Simulation summary

Crystal	Space group	System	Method	Static permittivity
Ca2SnO4	Pbam	at 12 GPa	PBEsol	11